molybdenite (MoS$_2$) (P6$_3$/mmc), ($\mathrm{C_{S}}$–$\mathrm{Re_{Mo}}$) defect complex, 2H polytype, at the measured lattice, charge -1, atom: Mo with 1 C at 2.05 Å and 5 S at 2.41 to 2.42 Å, 2.1 Å from the defect by r2SCAN ΔSCF (remark: such values missed their lab check, which had only other elements) => Mo 3d XPS chemical shift relative to the defect-free host -0.57 eV, initial-state component of the molybdenum 3d XPS chemical shift, referenced to the defect-free host -0.61 eV, core-hole screening component of the molybdenum 3d XPS chemical shift vs. the defect-free crystal 0.04 eV
metal-insulator-metal stack (monoclinic HfO$_2$(010), Mo(110) electrodes, O excess of 5.6 atoms/nm²), Mo atom (bonded to 1 O at 2.15 Å and 10 Mo at 2.56 to 3.19 Å; 2.2 Å from the defect's centre; in the electrode's outer plane) at an O vacancy (1.7 Å into the monoclinic HfO2(010) from the electrode's outer plane) in a stack by PBEsol ΔSCF on r2SCAN geometries (remark: atoms' shifts narrowly missed their lab check; one small model of the interface) => Mo 3d CLS vs. the same atom with the defect absent -0.30 eV, Mo 3d binding-energy shift excluding final-state screening, vs. the same atom with no defect -0.33 eV, final-state component of the Mo 3d CLS vs. the same atom in the defect-free cell 0.03 eV
metal-insulator-metal stack (amorphous Al$_2$O$_3$, Mo(110) electrodes, O excess of 6.2 atoms/nm²), Mo atom (bonded to 2 O at 2.02 to 2.19 Å and 7 Mo at 2.55 to 3.16 Å; bonded to the added O; in the electrode's outer plane) at interstitial O (1.1 Å outside the electrode's outer plane) in a stack by LAK ΔSCF on r2SCAN geometries (remark: atoms' shifts narrowly missed their lab check; one small model of the interface; the stack has a lower, rebuilt form) => Mo 3d CLS vs. the same atom with the defect absent 0.16 eV